With r2SCAN, we obtain for ordered Ba0.8Ca0.2Zn (P4/mmm, no. 123) a V/N of 31.9 Å^3/atom. With r2SCAN+rVV10, we obtain for Sr2InGaSe5 (Cmc2_1, no. 36) a magnitude of e²qQ/h at the Ga site of 13.8 MHz and a highest NQR transition frequency for Ga of 7.52 MHz. Calculations on La2Ni16Cu (R3m) with r2SCAN yield a net magnetic moment μ of 0.41 μB/atom. With r2SCAN+rVV10, we obtain for GaICl (C2/m) an average partial charge on gallium by Bader partitioning of 0.91 e, an average partial charge on iodine by Bader partitioning of -0.32 e and an average partial charge on chlorine by Bader partitioning of -0.59 e.